Q: What does RPBE give for a single Ag adatom at a B step (with a triangular microfacet) of Au(111) (remark: the same calculation in r2SCAN+rVV10 missed its lab check on barriers)?
A: The energy barrier for adatom hops across the upper terrace is 0.067 eV, the edge-diffusion activation barrier at the lower step edge (hop mechanism) is 0.184 eV, the activation energy for hopping down over the step edge, starting at the upper edge is 0.228 eV, the Ehrlich–Schwoebel barrier for hopping (step-descent saddle energy minus terrace saddle energy) is 0.078 eV, the downhill exchange barrier at the step, from the upper edge is 0.344 eV and the additional step-edge barrier for exchange descent, taken as descent saddle energy minus terrace saddle energy is 0.194 eV.

Q: What does harmonic transition-state theory on r²SCAN+rVV10//rev-vdW-DF2 give for the dissociation of adsorbed RhCl(CO)2 into adsorbed RhCl(CO) and CO on mixed Al/Rh-terminated RhAl(110) precovered with 15.8 aluminum atoms per nm² (supercell area of 1.01 nm²) (remark: the same calculation in rev-vdW-DF2 missed its lab check on clean surfaces' barriers; the surface itself rearranges; a bond is so stretched that an adsorbate may be little more than its pieces; an adsorbed state may be short-lived; it may split as it lands; the barrier may be far too high, as the path may not begin at the reactant's lowest pose; the saddle has no imaginary mode on a rigid slab; may be too fast, as any rise to the separated fragments isn't counted)?
A: The 200 °C forward rate constant, log10(k/s⁻¹) is 11.0, the 300 °C forward rate constant, log10(k/s⁻¹) is 11.2 and the 400 °C forward rate constant, log10(k/s⁻¹) is 11.4.

Q: What does PBEsol ΔSCF on r²SCAN+rVV10 geometries give for an N atom (bonded to 5 Ta of the surface) of reacted NF3 (split into N (on Ta) and 3 × F (on Ta)) on bare (110)-oriented tantalum surface (areal coverage of 0.81 per square nanometer) (remark: not checked against measurements; other products may be lower)?
A: The XPS chemical shift of N 1s vs. N bonded to 3 F in NF3(g) (adsorbate-free surface work function added) is -11.66 eV.

Q: What does DFT (r2SCAN) give for an O atom (bonded to 2 In and 2 Zn; 3.97 Å from the defect) at an O vacancy (charge +2; the missing O was bonded to 3 In and 1 Zn; nearest metals Zn at 2.1 Å, In at 2.5 Å, In at 2.6 Å, In at 2.8 Å and Zn at 3.1 Å) in amorphous indium gallium zinc oxide with an atomic ratio of In:Ga:Zn = 5:1:3 (remark: not checked against measurements; a learned potential made the glass; includes a lasting rearrangement of the glass; without the cell's charged background, about 0.2 eV higher per unit of positive charge; with the core hole its sign may differ)?
A: The initial-state ΔBE(O 1s) vs. the O mean in the defect-free film is 0.11 eV and the initial-state oxygen 1s core-electron binding energy minus that of the same atom without the defect is 0.04 eV.

Task: estimate the rev-vdW-DF2 result for an ordered monolayer of the carboxylic acid C12H22O2 (R-COOH → RCOO* + ½ H2, R = undec-10-enyl) on bare (110)-oriented molybdenum surface (coverage 3.58 molecules nm⁻², 1 per surface cell) (remark: this kind of calculation missed its lab check; a carboxylate has bent over, and binds through its carbon too).
Answer: film thickness from the topmost atom of the uncoated substrate to the topmost atom of the monolayer, ignoring hydrogen 11.0 Å

Q: What does DFT (r2SCAN) give for Hf-site Er in zircon-type HfSiO4?
A: The erbium Bader net charge at a total defect charge of -1 is 2.27 e.

Q: What does harmonic transition-state theory on rev-vdW-DF2 give for the reaction NiCp(NO)* + H* → Ni(NO)* + CpH* on Al-terminated Ni2Al3(10-11) (remark: this method missed its lab check on barriers; probably too high; only an estimate, as no saddle converged)?
A: The log10 of the site-normalized forward rate constant in s⁻¹ at unit coverages, 200 °C is -8.4, the log10 of the site-normalized forward rate constant in s⁻¹ at unit coverages, 300 °C is -4.5 and the log10 of the site-normalized forward rate constant in s⁻¹ at unit coverages, 400 °C is -1.7.

Q: What does r²SCAN+rVV10 give for monoclinic Hf0.5Zr0.5O2 of space group P21/c doped with Gd at a 12.5% cation-site fraction and F at a 6.25% anion-site fraction (0 GPa, Hf14Zr14Gd4O60F4 quasirandom supercell, single configuration) (remark: not checked against measurements)?
A: The energy relative to the polar orthorhombic Pca2_1 phase is -26.5 meV per formula unit.

Task: estimate the r²SCAN+rVV10 result for the etch step *InBr + Br2(g) → *InBr-Br + Br (on 1 As), where Br is shared with In (Br2 splitting its Br-Br bond; once the site has reacted with 1 Br2) on bare InAs(110) (1.57 nm² cell).
Answer: ZPE contribution to the adsorption energy of the unreacted adsorbed state 0.02 eV

Q: What does HSE06 on r²SCAN geometries give for an In atom (bonded to 5 O; 3.99 Å from the defect) at interstitial H (charge +1; as a hydroxyl; nearest metals Zn at 2.3 Å, Zn at 2.5 Å, Zn at 2.5 Å, Zn at 2.6 Å and Ga at 2.8 Å) in amorphous indium gallium zinc oxide with an atomic ratio of In:Ga:Zn = 2:1:3 (remark: such values missed their lab check, which had only other elements; a learned potential made the glass)?
A: The C_Q(¹¹⁵In) is 216 MHz.

Q: What does rev-vdW-DF2 give for an ordered monolayer of the phosphonic acid C11H25O4P (R-PO(OH)2 → RPO3H* + ½ H2, R = 11-hydroxyundecyl) on bare (111)-oriented nickel surface (remark: this kind of calculation missed its lab check)?
A: The most stable coverage by energy per molecule (among 3.21, 3.85 and 4.81) is 4.81 molecules/nm².

Task: estimate the DFT (r2SCAN) result for a N–Al defect pair (N_O–Al_Ge) in rutile GeO2 (P42/mnm, no. 136) (charge +4, C1 symmetry, local vibrational mode: the highest of 4 found about its light atoms) (remark: the defect has a further local mode, which wasn't calculated; further local modes may be missing).
Answer: proportion of the vibrational mode's kinetic energy localised on the nitrogen of the defect 0.51, squared amplitude of the normalised mass-weighted eigenvector on one O atom at a distance of 1.26 Å from the defect N 0.33, squared amplitude of the normalised mass-weighted eigenvector on one O atom at a distance of 1.27 Å from the defect N 0.15 and inclination to the c axis of the motion of the nitrogen atom in the defect 45 degrees

Task: estimate the r²SCAN on HSE06 geometries result for Si-site Mn in sinoite (Si2N2O) (charge 0, spin 3/2, about C1 symmetry, nucleus: O with 1 Si at 1.62 Å and 1 Mn at 1.77 Å, 1.77 Å from the atom with the most spin) (remark: in a test radical the isotropic part was over 25% off the all-electron value).
Answer: isotropic hyperfine interaction with the oxygen-17 nucleus -8.58 MHz and A_dip(¹⁷O) (A∥ = A_iso + 2A_dip) -4.68 MHz

Q: What does LAK on r²SCAN geometries give for an O atom (bonded to 4 Zn; to 5 Zn without the defect; 3.06 Å from the defect) at an O vacancy holding one H (charge +1; as H on metal; the missing O was bonded to 1 Ga and 3 Zn; nearest metals Zn at 1.7 Å, Zn at 2.1 Å, Ga at 2.7 Å, Zn at 2.7 Å and Ga at 3.5 Å) in amorphous indium gallium zinc oxide with an atomic ratio of In:Ga:Zn = 1:3:6 (remark: such values missed their lab check; a learned potential made the glass; the sign means little, as η is near 1)?
A: The nuclear quadrupole coupling constant C_Q of ¹⁷O is -2.51 MHz.

Q: What does PBE0-D3(BJ) on r²SCAN+rVV10 geometries give for the reaction P=O + H2 → P(H)-OH of one molecule with one P=O bond in borophosphosilicate glass with a 3:2:14 molar ratio of boron to phosphorus to silicon (model composition Si28B6P4O75) (at one 1.46 Å bond picked for a low transition state, with the attacked P bonded to O at 1.46, O at 1.56, O at 1.57 and O at 1.58 Å, and the double bond's O to 1 P) (remark: barely checked against measurements; the glass is a bond-switching model; other bonds change too; probably about 0.2 eV too low, to judge by coupled cluster on molecules; the highest of 2 saddles)?
A: The TS energy (relative to the isolated molecule and bare glass) is 1.41 eV and the ETS − E(lowest state of the molecule beside the bond) is 1.23 eV.

Q: What does DFT (r2SCAN) give for an additional sodium atom in the amorphous Ni55W45 matrix (relaxation started from the biggest holes in the network, averaged over sites) (remark: a learned potential made the glass)?
A: The atoms-in-molecules (AIM) charge on Na in its relaxed site is 0.73 e, the volume enclosed by the zero-flux surfaces around Na at its equilibrium site is 6.4 Å^3, the magnetic moment on Na at its relaxed site is 0 μ_B and the minimum interatomic distance to Na at its resting site is 2.48 Å.

Q: What does r²SCAN with a full core hole give for an O atom (neighbours Ga at 1.86 Å (which has 4 O), In at 2.25 Å (4 O), Zn at 2.25 Å (4 O), In at 2.29 Å (6 O); 2.45 Å from the defect) at an O vacancy (charge 0; the missing O was bonded to 1 In, 1 Ga and 1 Zn; nearest metals Ga at 1.5 Å, In at 1.7 Å, Zn at 2.0 Å, Ga at 3.1 Å and Zn at 3.5 Å) in amorphous indium gallium zinc oxide with an atomic ratio of In:Ga:Zn = 2:1:1 (remark: such values missed their lab check; a learned potential made the glass)?
A: The ΔE_onset (O K-edge XAS, relative to the same atom without the defect) is 0.00 eV and the O K-edge XAS centroid shift vs. the same atom in the defect-free structure is -0.05 eV.

Q: What does r²SCAN+rVV10 give for the reaction Si-O + HCl → Si-Cl + H-O of one molecule with one Si-O bond in a-SiOCN containing 11 at.% H (Si40O40N18C10H14 cell) (mean of representative bonds, n = 3) (remark: this method missed its lab check on reaction energies; the glass is a bond-switching model; many such bonds gave no path; at some sites the attacked bond doesn't fully break)?
A: The overall reaction energy from the free gas molecule and guest-free glass to the product (negative if downhill) is 1.66 eV.

Q: What does DD-r²SCAN give for a Sc–O defect pair (Sc_Si–O_C) in 4H-SiC (lowest-energy configuration for each charge state) (remark: not checked against measurements)?
A: The lowest diagonal component of the elastic dipole tensor in its principal axes, for charge state -1 and a Fermi level at the valence band edge (positive if it swells the crystal) is 7.7 eV, the intermediate principal value of the force dipole tensor (elastic dipole, positive for dilation of the crystal) in the -1 charge state, EF at the valence band top is 9.9 eV and the P1 in the -1 charge state for EF = Ev (elastic dipole principal values ordered P1 ≥ P2 ≥ P3, positive for dilatation of the crystal) is 31.7 eV.

Q: What does HSE06 ΔSCF on r²SCAN geometries give for a S–S defect pair (S_C–S_C) in C (Fd-3m, no. 227) (charge +2, atom: S with 3 C at 1.67 to 1.68 Å and 1 S at 2.22 Å, part of the defect) (remark: such values missed their lab check, which had only other elements; one k-point can split like atoms by about 0.3 eV)?
A: The S 2p core-level shift with respect to S_C in the +2 charge state is -2.56 eV.

Q: What does DFT (r2SCAN) give for a Zn atom (bonded to 5 O; to 4 O without the defect; 3.30 Å from the defect) at interstitial H (charge -1; as a hydroxyl; nearest metals Zn at 2.3 Å, In at 2.5 Å, Zn at 2.5 Å, Zn at 2.7 Å and In at 3.0 Å) in amorphous In-Zn-O with In:Zn = 1:1 (remark: such values missed their lab check; a learned potential made the glass; it may ionize in a larger cell; metals trap two of the electrons, and in HSE06 such forms are almost never as stable as charge +1; includes a lasting rearrangement of the glass)?
A: The electric quadrupole interaction constant C_Q(⁶⁷Zn) is -19.2 MHz and the EFG asymmetry parameter η is 0.88.

Q: What does r²SCAN on HSE06 geometries give for a H–F defect pair (H_i–F_O) in MgO (charge +1, spin 1/2, about C3v symmetry, nucleus: F with 1 H at 1.98 Å and 3 Mg at 2.05 Å, part of the defect, 1.98 Å from the atom with the most spin) (remark: this charge is never the stable one; in a test radical the isotropic part was over 25% off the all-electron value)?
A: The isotropic ¹⁹F hyperfine coupling constant is 552 MHz and the ¹⁹F axial hyperfine parameter (A∥ − a_iso)/2 is 92.1 MHz.

Task: estimate the r²SCAN+rVV10//rev-vdW-DF2 result for SiH3N(CH3)2 adsorbed on Si-terminated C54-TiSi2(111) precovered with 4.4 CH3CH(CH3)O per nm² (1.36 nm² cell) (remark: the same calculation in rev-vdW-DF2 missed its lab check on clean surfaces; the surface itself rearranges; the layer rearranges into a lower form than its reference; an adsorbed state may be short-lived; it may split as it lands; the search may have missed a lower arrangement of the layer; it binds differently on the clean surface).
Answer: ΔE_ads relative to the clean surface (positive = weaker adsorption) 0.77 eV

Q: What does PBEsol on r²SCAN geometries give for vacancy-mediated migration of In in HfN (Fm-3m, no. 225) (substitutional on the Hf site, paired with V_Hf) (remark: the same calculation in r2SCAN missed its lab check)?
A: The activation energy of diffusion at a fixed vacancy concentration is 4.55 eV.